DFT results

| Formula | Space group | System | Functional | Volume [Å³/atom] |
|---|---|---|---|---|
| GePbSi2C3Sn | No. 8 | - | PET-OMat-S (machine-learned potential) | 16.2 |
| SnZrO4 | No. 65 | 4 GPa | optB88-vdW | 12.5 |
| Cu2BaSb2 | No. 129 | - | HSE | 23.8 |
| AuSrBa | No. 10 | - | HSE | 47.4 |